Computed values

Q: What does HSE06 give for the Ca3RhIn3Ge2(10-10) surface in P-62m (12.7 Å thin film)?
A: The work function is 3.14 eV.

Q: What does PBEsol give for a neutral chlorine self-interstitial in Na2ScTlCl6 in R3 (40-atom host supercell, chemical potentials taken from the elemental phases)?
A: The formation energy is 0.53 eV.

Task: estimate the MACE-MPA-0 (machine-learned potential) result for La3Bi2Te in P-3m1 (remark: without LO-TO splitting).
Answer: highest zone-center phonon frequency 124 cm-1

Q: What does PBEsol give for FePt2Au3 in Cm?
A: The net magnetic moment is 0.58 μB/atom.